Relaxed structures from a DFT study of the aqueous cleavage of the Ge-O bond of Ge(OH)3-OSiH3 (a cluster model of SiGe's oxide) by OH⁻; 1 further explicit water

They can include metastable forms and fragments. Learned potentials proposed many of the starting structures.

The reactants' complex (1 Ge, 9 H, 6 O and 1 Si atoms, charge -1, singlet), relaxed in B3LYP-D4 in a continuum of water:
17
pbc="F F F"
O 0.119 -0.049 -1.798
Ge 1.351 0.08 -0.615
O 2.997 0.521 -1.188
O 1.763 -1.382 0.328
O 0.932 1.338 0.622
Si -0.392 2.296 0.806
O -2.026 -1.096 -0.738
O -0.63 -2.477 1.148
H -1.215 -0.66 -1.169
H 2.976 1.264 -1.812
H 0.941 -1.83 0.65
H -0.182 3.121 2.021
H -0.581 3.195 -0.362
H -1.629 1.49 0.978
H -2.499 -0.371 -0.303
H -0.718 -3.422 0.952
H -1.206 -2.019 0.48

The products' complex (1 Ge, 9 H, 6 O and 1 Si atoms, charge -1, singlet), relaxed in B3LYP-D4 in a continuum of water:
17
pbc="F F F"
O 2.89 -1.025 1.937
Ge 1.598 -0.403 0.886
O 1.396 1.33 1.208
O 2.339 -0.686 -0.715
O -1.733 -0.295 -0.34
Si -1.668 -0.498 -1.937
O 0.109 -1.318 1.107
O -1.143 2.039 0.66
H 2.742 -0.814 2.872
H 0.457 1.63 1.041
H 1.687 -0.626 -1.434
H -0.263 -0.694 -2.432
H -2.435 -1.691 -2.413
H -2.207 0.676 -2.691
H -0.654 -0.934 0.526
H -1.433 1.149 0.269
H -1.682 2.16 1.456

An intermediate (1 Ge, 9 H, 6 O and 1 Si atoms, charge -1, singlet), relaxed in B3LYP-D4 in a continuum of water:
17
pbc="F F F"
O -1.878 0.083 -1.009
Ge -0.117 -0.351 -1.097
O 1.103 0.88 -1.658
O 0.477 -1.974 -0.524
O 0.112 0.33 0.696
Si 0.983 1.576 1.288
O -0.443 -1.024 -2.815
O -1.443 -1.088 2.425
H -2.043 0.514 -0.156
H 1.183 0.836 -2.624
H 0.743 -1.894 0.406
H 2.449 1.399 1.097
H 0.598 2.884 0.692
H 0.728 1.657 2.753
H 0.322 -1.524 -3.134
H -0.878 -0.571 1.797
H -1.896 -1.733 1.862
